Calculations on He at a vacancy trap on the Al sublattice of copper dialuminide [I4/mcm] (He next to 9 Al and 4 Cu) with DFT (r2SCAN) yield a shortest He-Al interatomic distance of 2.51 Å, a shortest He-Cu interatomic distance of 2.80 Å and a He offset from the closest perfect-lattice Al position (a vacancy) of 0.50 Å.